{"formula": "Hg0.6875Zn0.3125Te/MgSe on Zn0.875Cd0.125Te(001)", "xc": "HSE06+SOC", "band offset CBM(MgSe) − CBM(Hg0.6875Zn0.3125Te) [eV]": 1.18, "band offset VBM(Hg0.6875Zn0.3125Te) − VBM(MgSe) [eV]": 1.90, "calculated Eg(Hg0.6875Zn0.3125Te) [eV]": 0.242, "calculated Eg(MgSe) [eV]": 3.33}
{"formula": "NaTa0.5Sb0.5O3/lead titanate heterostructure (substrate: CaZr0.5Ge0.5O3(001))", "xc": "a dielectric-dependent hybrid+SOC", "remark": "this method failed a lab check: barrier for electrons", "band offset CBM(PbTiO3) − CBM(NaTa0.5Sb0.5O3) [eV]": -1.19}
{"formula": "Zn0.3125Cd0.6875Se/Zn0.375Mg0.625Se heterostructure (substrate: InP(001))", "xc": "HSE06+SOC", "band offset CBM(Zn0.375Mg0.625Se) − CBM(Zn0.3125Cd0.6875Se) [eV]": 0.816, "band offset VBM(Zn0.3125Cd0.6875Se) − VBM(Zn0.375Mg0.625Se) [eV]": 0.536, "calculated Eg(Zn0.3125Cd0.6875Se) [eV]": 1.56, "calculated Eg(Zn0.375Mg0.625Se) [eV]": 2.91}
{"formula": "In0.4375Ga0.5625As0.9375Sb0.0625/In0.125Ga0.875As0.625Sb0.375 heterostructure (substrate: InP(001))", "xc": "HSE06+SOC", "band offset CBM(In0.125Ga0.875As0.625Sb0.375) − CBM(In0.4375Ga0.5625As0.9375Sb0.0625) [eV]": 0.301, "band offset VBM(In0.4375Ga0.5625As0.9375Sb0.0625) − VBM(In0.125Ga0.875As0.625Sb0.375) [eV]": -0.244, "calculated Eg(In0.4375Ga0.5625As0.9375Sb0.0625) [eV]": 0.539, "calculated Eg(In0.125Ga0.875As0.625Sb0.375) [eV]": 0.596}
{"formula": "In0.1875Ga0.8125As0.5625P0.4375/In0.125Al0.875P on GaAs(001)", "xc": "HSE06+SOC", "band offset CBM(In0.125Al0.875P) − CBM(In0.1875Ga0.8125As0.5625P0.4375) [eV]": -0.245, "band offset VBM(In0.1875Ga0.8125As0.5625P0.4375) − VBM(In0.125Al0.875P) [eV]": 0.672, "calculated Eg(In0.1875Ga0.8125As0.5625P0.4375) [eV]": 1.52, "calculated Eg(In0.125Al0.875P) [eV]": 1.95}
{"formula": "In0.9375Ga0.0625As/In0.6875Al0.3125As0.375P0.625 heterostructure (substrate: In0.75Al0.25As(001))", "xc": "HSE06+SOC", "band offset CBM(In0.6875Al0.3125As0.375P0.625) − CBM(In0.9375Ga0.0625As) [eV]": 0.695, "band offset VBM(In0.9375Ga0.0625As) − VBM(In0.6875Al0.3125As0.375P0.625) [eV]": 0.336, "calculated Eg(In0.9375Ga0.0625As) [eV]": 0.333, "calculated Eg(In0.6875Al0.3125As0.375P0.625) [eV]": 1.36}
{"formula": "germanium/Si0.1875Ge0.8125 heterostructure (substrate: Ge(001))", "xc": "HSE06+SOC", "band offset CBM(Si0.1875Ge0.8125) − CBM(Ge) [eV]": -0.00922, "band offset VBM(Ge) − VBM(Si0.1875Ge0.8125) [eV]": 0.117, "calculated Eg(Ge) [eV]": 0.716, "calculated Eg(Si0.1875Ge0.8125) [eV]": 0.824}
{"formula": "In0.25Ga0.75As0.6875Sb0.3125/AlAs0.4375Sb0.5625 heterostructure (substrate: InP(001))", "xc": "HSE06+SOC", "band offset CBM(AlAs0.4375Sb0.5625) − CBM(In0.25Ga0.75As0.6875Sb0.3125) [eV]": 0.629, "band offset VBM(In0.25Ga0.75As0.6875Sb0.3125) − VBM(AlAs0.4375Sb0.5625) [eV]": 0.301, "calculated Eg(In0.25Ga0.75As0.6875Sb0.3125) [eV]": 0.550, "calculated Eg(AlAs0.4375Sb0.5625) [eV]": 1.48}
{"formula": "In0.1875Ga0.8125As0.25Sb0.75/In0.125Al0.875As0.125Sb0.875 heterostructure (substrate: GaSb(001))", "xc": "HSE06+SOC", "band offset CBM(In0.125Al0.875As0.125Sb0.875) − CBM(In0.1875Ga0.8125As0.25Sb0.75) [eV]": 0.801, "band offset VBM(In0.1875Ga0.8125As0.25Sb0.75) − VBM(In0.125Al0.875As0.125Sb0.875) [eV]": 0.334, "calculated Eg(In0.1875Ga0.8125As0.25Sb0.75) [eV]": 0.313, "calculated Eg(In0.125Al0.875As0.125Sb0.875) [eV]": 1.45}
{"formula": "InAs/AlAs0.5Sb0.5 on InP(001)", "xc": "HSE06+SOC", "band offset CBM(AlAs0.5Sb0.5) − CBM(InAs) [eV]": 1.08, "band offset VBM(InAs) − VBM(AlAs0.5Sb0.5) [eV]": 0.165, "calculated Eg(InAs) [eV]": 0.319, "calculated Eg(AlAs0.5Sb0.5) [eV]": 1.57}
{"formula": "gallium antimonide/In0.0625Al0.9375As heterostructure (substrate: AlAs0.55Sb0.45(001))", "xc": "HSE06+SOC", "band offset CBM(In0.0625Al0.9375As) − CBM(GaSb) [eV]": -0.244, "band offset VBM(GaSb) − VBM(In0.0625Al0.9375As) [eV]": 1.25, "calculated Eg(GaSb) [eV]": 0.650, "calculated Eg(In0.0625Al0.9375As) [eV]": 1.65}
{"formula": "CdSe0.125Te0.875/Cd0.8125Mg0.1875Te heterostructure (substrate: MgTe(110))", "xc": "HSE06+SOC", "band offset CBM(Cd0.8125Mg0.1875Te) − CBM(CdSe0.125Te0.875) [eV]": 0.342, "band offset VBM(CdSe0.125Te0.875) − VBM(Cd0.8125Mg0.1875Te) [eV]": 0.0512, "calculated Eg(CdSe0.125Te0.875) [eV]": 1.17, "calculated Eg(Cd0.8125Mg0.1875Te) [eV]": 1.56}